According to HSE, a defect pair of a fluorine-for-oxygen substitution and a missing silicon atom in α-quartz silicon(IV) oxide (charge -2, spin 1/2, about C1 symmetry, nucleus: Si with 4 O at 1.60 to 1.65 Å, 1.6 Å from the atom with the most spin) (remark: HSE06, which gave the structure, may spread the hole too far; the isotropic part lacks core polarization) has an isotropic ²⁹Si hyperfine coupling a of 34.1 MHz and an axial ²⁹Si hyperfine coupling b (A∥ = a + 2b) of -1.69 MHz.
According to ωB97M-V/C-PCM//B3LYP-D4, the SiON wet-etch step in which HF cleaves the Si-N bond of the model cluster Si(OSiH3)(NH2)2-NHSiH3 in water (3 further explicit waters, etchant at 1 mol/L, associative path) (remark: this method missed its lab check; the change with temperature is unreliable; probably overstates the barrier, as another protonated group would leave first; ωB97M-V's Si-N barriers are far below those from measured etch rates) has a log10 of the Eyring rate per bond in s⁻¹ (80 °C, 1 mol/L of etchant) of 3.1.